Calculated properties

Calculations on amorphous In-Nb oxide (In:Nb = 5:1) with DFT (r2SCAN) (remark: a learned potential made the glass; not checked against measurements) yield a mean electron effective mass of 0.313 m_e, an electronic dielectric constant of 4.53 and a density of 6.45 g/cm³.

Calculations on amorphous indium gallium tin oxide with In:Ga:Sn = 4:1:1 with hybrid DFT (HSE06) (remark: a learned potential made the glass; not checked against measurements) yield a mean electron effective mass of 0.226 m_e.